Q: What does HSE06 hybrid DFT give for a silicon dopant on a germanium site (Si_Ge) (site 1 of 3) in Ti₃Nb₃Ge₄ (C2) (1 in every 12 substituted)?
A: The substitution energy is -0.32 eV.

Q: What does DFT (PBEsol) give for a cobalt dopant on a silicon site (Co_Si) (next to 3 Ge and 1 Sn) in ordered Si₀.₅Ge₀.₂₅Sn₀.₂₅ (R3̄m) (1 in every 16 substituted)?
A: The density of states within about 0.4 eV of the Fermi level is 0.186 states/eV per atom.

Q: What does SCAN+rVV10 give for a nickel dopant on a rhodium site (Ni_Rh) in LaRhSb₂ (C2/m) (1 in every 8 substituted)?
A: The density of states within about 0.4 eV of the Fermi level is 0.601 states/eV per atom.

Task: estimate the r2SCAN meta-GGA result for the (100) surface plane of ordered In₀.₆Al₀.₄P₀.₂As₀.₈ (Imm2) (thickness t = 8.3 Å).
Answer: electron affinity 3.94 eV

Task: estimate the BEEF-vdW result for a zinc dopant on an aluminum site (Zn_Al) in Mo₃Co₃Al₂ (R32) (1 in every 8 substituted) (remark: doubtful: it includes the strain energy of another functional's geometry).
Answer: substitution energy 0.82 eV

Q: What does r2SCAN meta-GGA give for neutral antisite sulfur on the phosphorus sublattice (S_P) in Y₃PS₂ (P3̄m1) (24-atom cell, μi = μi(pure element))?
A: The formation energy is -0.67 eV.

Task: estimate the HSE06 hybrid DFT result for the (010) surface plane of YB₂C (Pbam) (thickness t = 13.6 Å) (remark: doubtful: it includes the strain energy of another functional's geometry).
Answer: surface energy 2.89 J/m2

Task: estimate the DFT (PBEsol) result for the (101̄0) surface plane of YIrBi (P6̄2m) (thickness t = 13.1 Å).
Answer: density of states within about 0.2 eV of the Fermi level 0.570 states/eV per atom

Task: estimate the DFT (PBEsol) result for ordered InP₀.₄Sb₀.₆ (Imm2).
Answer: formation energy -0.10 eV/atom

Q: What does DFT (PBEsol) give for Re substituting for Ge in A15 V3Ge (Pm-3n) (1 in 8)?
A: The substitution energy is 0.41 eV.

Q: What does r2SCAN meta-GGA give for Sr₄TaSbN₂O₆ (Amm2)?
A: The formation energy is -2.46 eV/atom.

Q: What does rev-vdW-DF2 give for Hf₂ZrSnSe₈ (C2/m)?
A: The volume is 26.0 Å³/atom.

Q: What does PET-MAD-S 1.6 (machine-learned potential) give for ordered Hg₀.₂Zn₀.₈S₀.₄Te₀.₆ (R3m)?
A: The formation energy is -0.58 eV/atom.

Task: estimate the DFT (PBEsol) result for the (010) surface plane of Ni₇Zn₃ (C2/m) (thickness t = 3.6 Å).
Answer: work function 4.81 eV

Task: estimate the r2SCAN meta-GGA result for an iron dopant on a copper site (Fe_Cu) in delafossite cuprous aluminate (R3̄m) (25% Fe-doped).
Answer: net spin moment of the cell 3 μB and largest spin moment on one atom 2.792 μB

Q: What does DFT-LDA give for the (100) surface plane of MnBiS₂Br (C2/m) (thickness t = 12.5 Å) (remark: not the ground state)?
A: The electron affinity is 4.16 eV.

Q: What does DFT (PBEsol) give for a neutral strontium monovacancy (V_Sr) in Sr₂Rh₃Pt (R3̄m) (24-atom cell, μi = μi(pure element))?
A: The formation energy is 3.28 eV.

Q: What does DFT (PBEsol) give for a (101̄0)-oriented film of Au₅Al (~13 Å thick ({11-20} of the parent hexagonal lattice), outermost Au replaced by Ag)?
A: The mean distance to the nearest neighbour is 2.774 Å, the height between the outermost atoms is 11.37 Å and the distance from a replaced site to the nearest atom of the rest of the film is 2.731 Å.

Q: What does DFT (PBEsol) give for Ca₅Ir₃S₄O₈ (Amm2)?
A: The spin polarisation near the Fermi level is -1.92 %, the highest zone-centre vibration of the computed cell is 577.2 cm⁻¹ and the energy of mixing from Ca5Ir3O12 and Ca5Ir3S12 in the P-62m structure is 152.2 meV/atom.

Q: What does HSE06 hybrid DFT give for the (100) surface plane of Mg₅Ga₄Al₄ (I4/m) (thickness t = 7.7 Å) (remark: doubtful: it includes the strain energy of another functional's geometry)?
A: The surface energy is 0.87 J/m2.

Task: estimate the TM result for MoPt₃ (P6₃/mmc).
Answer: theoretical band gap 0.00 eV

Task: estimate the r2SCAN meta-GGA result for a neutral Pt vacancy in Fe2PtPdNi4 (P4/mmm) (32-atom cell).
Answer: density of states within about 0.4 eV of the Fermi level 0.603 states/eV per atom, spin polarisation near the Fermi level -53.73 %, net spin moment of the cell 40.68 μB and largest spin moment on one atom 3.364 μB

Task: estimate the DFT (PBEsol) result for MgCoAs (Pnma).
Answer: density of states within about 0.4 eV of the Fermi level 0.601 states/eV per atom

Task: estimate the vdW-DF-cx result for a neutral copper interstitial (Cuᵢ) in NbCl₂BrI (Immm) (simulation box of 30 atoms).
Answer: net spin moment of the cell 0.908 μB and largest spin moment on one atom 0.244 μB